{"formula": "TlRuTeO6", "sg": "P312", "xc": "r2SCAN+SOC", "μ_orb of Ru (spins ∥ [−0.02 0 1]) [μ_B]": -0.018, "μ_orb of O (spins ∥ [−0.02 0 1]) [μ_B]": 0.004, "μ_orb of Ru (spins ∥ [1 0 0.02]) [μ_B]": -0.009, "μ_orb of O (spins ∥ [1 0 0.02]) [μ_B]": 0.003}
{"formula": "ScRhPtGa intermetallic", "sg": "I-4m2", "xc": "DFT-r2SCAN", "EFG tensor eigenvalue Vzz for Pt [×10²¹ V/m²]": 12.5, "EFG asymmetry parameter η at the Pt site": 0.00}
{"formula": "VRh2Pt", "sg": "Ama2", "xc": "DFT-r2SCAN", "EFG tensor eigenvalue Vzz for Pt [×10²¹ V/m²]": 5.43, "EFG asymmetry parameter η at the Pt site": 0.33}
{"formula": "YGa2 on AlGaAs2(001)", "xc": "r2SCAN with HSE06 band edges", "remark": "this method failed its lab check", "Schottky barrier to the conduction band [eV]": 0.90, "Schottky barrier to the valence band [eV]": 0.84}
{"formula": "iridium palladium germanide (IrPdGe2)", "sg": "Pmn21", "xc": "DFT-r2SCAN", "EFG tensor eigenvalue Vzz for Ir [×10²¹ V/m²]": 9.77, "EFG asymmetry parameter η at the Ir site": 0.72, "unsigned quadrupole coupling constant (QCC) of Ir [MHz]": 193, "max. NQR freq. (Ir) [MHz]": 104}
{"formula": "Ge3Sb4O12", "sg": "I-43d", "case": "at 300 K", "xc": "DFT-r2SCAN", "lattice component of thermal conductivity (κl) [W/(m·K)]": 2.7, "phonon thermal conductivity κph in grains of size 100 nm [W/(m·K)]": 1.8, "lattice heat diffusivity [mm²/s]": 1.3, "tunnelling contribution as a percentage of thermal conductivity": 16}
{"formula": "BaSr4Ni intermetallic", "sg": "C2/c", "xc": "DFT-r2SCAN", "unsigned quadrupole coupling constant (QCC) of Ni [MHz]": 3.54, "max. NQR freq. (Ni) [MHz]": 1.78}
{"formula": "lanthanum iridium gallium silicide (LaIr2GaSi)", "sg": "I4mm", "xc": "DFT-r2SCAN", "unsigned quadrupole coupling constant (QCC) of Ir [MHz]": 95.0, "max. NQR freq. (Ir) [MHz]": 50.6}
{"formula": "Hf3O3N2", "sg": "Cmcm", "case": "O on N's site, in the growth that favours it most", "xc": "r2SCAN with HSE06 band edges", "remark": "further charges may be stable", "ΔEf(q = +1) with the Fermi energy at the VBM [eV]": -2.53}
{"formula": "cuprokalininite (CuCr2S4)", "xc": "DFT-r2SCAN", "a* coordinate in CIELAB color space": 0.00}
{"formula": "Sc2Mn3Ir intermetallic", "sg": "C2/m", "xc": "DFT-r2SCAN", "maximum ρλ over the transport axes [×10⁻¹⁶ Ω m²]": 22.4}
{"formula": "AuIn2 intermetallic", "sg": "Fm-3m", "xc": "MS2", "bulk elastic modulus [GPa]": 77}
{"formula": "CaLaY2Co intermetallic", "sg": "P4/mmm", "xc": "DFT-r2SCAN", "DOS(EF) [per eV per atom]": 1.04}
{"formula": "Ti8V2Ir intermetallic", "sg": "C2/m", "xc": "DFT-r2SCAN", "EFG tensor eigenvalue Vzz for Ir [×10²¹ V/m²]": 2.56, "EFG asymmetry parameter η at the Ir site": 0.01}
{"formula": "a-In0.4O0.6", "case": "C_i, mean of the sampled sites, Fermi energy at the valence band edge, relative to graphitic carbon", "xc": "DFT-r2SCAN", "remark": "the same calculation in HSE06 failed its lab check; a learned potential made the glass; only 1 of 5 sites gave a value", "ΔHf of the defect, charge state -1 [eV]": 6.02}
{"formula": "interface of AlN with In0.125Al0.1875Ga0.6875N on GaN(0001)", "xc": "HSE06+SOC", "remark": "this method failed a lab check: barrier for holes", "valence-band edge of AlN above that of In0.125Al0.1875Ga0.6875N [eV]": -0.506}
{"formula": "Ag2O3", "sg": "Fdd2", "xc": "HSE06+SOC", "thermoelectric power of the undoped crystal at 900 K [μV K⁻¹]": -752}
{"formula": "VPd5Zn", "sg": "P4/mmm", "xc": "DFT-r2SCAN", "Weiss temperature [K]": -145}
{"formula": "tantalum palladium sulfide (Ta2PdS6)", "sg": "C2/m", "case": "S_i", "xc": "DFT-HSE06", "trap level Et − Ev (2+/0) [eV]": 0.13, "trap depth Ec − Et (2+/0) [eV]": 0.17}
{"formula": "yttrium rhodium iridium boride (YRhIr2B2)", "sg": "Cmmm", "case": "Ir-193 Moessbauer spectrometry", "xc": "DFT-r2SCAN", "iridium quadrupole splitting Δ [mm/s]": 3.04, "EFG tensor eigenvalue Vzz for Ir [×10²¹ V/m²]": 18.4, "EFG asymmetry parameter η at the Ir site": 0.66}
{"formula": "ScIr4Sn6 intermetallic", "sg": "I-42m", "xc": "DFT-r2SCAN", "EFG tensor eigenvalue Vzz for Ir [×10²¹ V/m²]": -4.38, "EFG asymmetry parameter η at the Ir site": 0.74}
{"formula": "HgC4N2H4Cl2", "sg": "Imma", "xc": "r2SCAN+rVV10", "EFG tensor eigenvalue Vzz for Hg [×10²¹ V/m²]": -9.76, "EFG asymmetry parameter η at the Hg site": 0.83, "unsigned quadrupole coupling constant (QCC) of Hg [MHz]": 91.3, "max. NQR freq. (Hg) [MHz]": 50.6}
{"formula": "post-perovskite CaSnO3", "case": "holes", "xc": "HSE06+SOC", "Seebeck coefficient (1e+18 cm⁻³ doping, 600 K) [μV K⁻¹]": 852, "Seebeck coefficient (1e+19 cm⁻³ doping, 600 K) [μV K⁻¹]": 654, "Seebeck coefficient (1e+20 cm⁻³ doping, 600 K) [μV K⁻¹]": 456, "Seebeck coefficient (1e+21 cm⁻³ doping, 600 K) [μV K⁻¹]": 261}
{"formula": "Sr2CuO2Br", "sg": "R-3m", "case": "Ce_Sr, in the growth regime where the defect forms most readily", "xc": "r2SCAN with HSE06 band edges", "ΔEf(q = +2) with the Fermi energy at the VBM [eV]": -0.62, "ΔEf(q = +1) with the Fermi energy at the VBM [eV]": 0.39}
{"formula": "Sr2Au3Ga6 intermetallic", "sg": "P-62m", "case": "Au-197 Moessbauer spectrometry", "xc": "DFT-r2SCAN", "gold quadrupole splitting Δ [mm/s]": -1.21, "EFG tensor eigenvalue Vzz for Au [×10²¹ V/m²]": -10.9, "EFG asymmetry parameter η at the Au site": 0.50}
{"formula": "HfNi3Pt4", "sg": "I4/mmm", "xc": "DFT-r2SCAN", "EFG tensor eigenvalue Vzz for Hf [×10²¹ V/m²]": -11.2, "unsigned quadrupole coupling constant (QCC) of Hf [MHz]": 915, "max. NQR freq. (Hf) [MHz]": 196, "EFG tensor eigenvalue Vzz for Pt [×10²¹ V/m²]": 9.76, "EFG asymmetry parameter η at the Pt site": 0.26}
{"formula": "copper tin oxide (Cu2SnO3)", "sg": "Imm2", "xc": "HSE06+SOC", "intrinsic conductivity normalised by the relaxation time τ at 300 K [×10¹⁸ per Ω m s]": 8.1, "intrinsic conductivity normalised by the relaxation time τ at 600 K [×10¹⁸ per Ω m s]": 11, "intrinsic conductivity normalised by the relaxation time τ at 900 K [×10¹⁸ per Ω m s]": 15}
{"formula": "Ca2Ni3O8", "sg": "C2/m", "case": "electrons", "xc": "HSE06+SOC", "Seebeck coefficient (1e+18 cm⁻³ doping, 300 K) [μV K⁻¹]": -690, "Seebeck coefficient (1e+19 cm⁻³ doping, 300 K) [μV K⁻¹]": -492, "Seebeck coefficient (1e+20 cm⁻³ doping, 300 K) [μV K⁻¹]": -295, "Seebeck coefficient (1e+21 cm⁻³ doping, 300 K) [μV K⁻¹]": -112}
{"formula": "Hf2CuAu intermetallic", "sg": "P4mm", "case": "Au-197 Moessbauer spectrometry", "xc": "DFT-r2SCAN", "gold quadrupole splitting Δ [mm/s]": -1.47, "EFG tensor eigenvalue Vzz for Au [×10²¹ V/m²]": -13.9, "EFG asymmetry parameter η at the Au site": 0.00}
{"formula": "calcium nickel rhodium arsenide (Ca2NiRh4As3)", "sg": "P-4m2", "xc": "r2SCAN+SOC", "anisotropy constant K [MJ/m³]": -0.27, "magneto-crystalline anisotropy energy E_MCA [meV per magnetic atom]": -0.29}
{"formula": "BaAu2SnS4", "sg": "C2221", "case": "holes", "xc": "r2SCAN+SOC", "remark": "The undoped crystal's own electrons and holes change the coefficient by 10 μV/K or more up to 10¹⁸ per cm³ at 900 K, and the second set's often at heavier doping and lower temperature too. Those values hang on the gap, and on giving electrons and holes the same relaxation time. r2SCAN usually makes a gap too narrow. HSE06 gives these bands a gap of 1.40 eV", "Seebeck coefficient (1e+21 cm⁻³ doping, 600 K) [μV K⁻¹]": 33}
{"formula": "Sr2SiSe4", "sg": "Ama2", "xc": "r2SCAN+rVV10", "square root of the per-axis mean-square displacement (MSD) of Sr at 0 K [Å]": 0.050, "square root of the per-axis mean-square displacement (MSD) of Si at 0 K [Å]": 0.049, "square root of the per-axis mean-square displacement (MSD) of Se at 0 K [Å]": 0.046}